Calculated properties

compound & symmetry & method & remark & barrier to splitting adsorbed NH3 in r2SCAN [eV] & barrier to splitting gaseous NH3 in r2SCAN [eV] & transition-state energy for splitting NH3 in r2SCAN [eV] \\
\hline
Ti5CN4(10-110) & No. 166 & DFT (r2SCAN) & on (1 0 −1 10), N next to Ti, H to N and Ti & 0.96 & 0.26 & 0.26 \\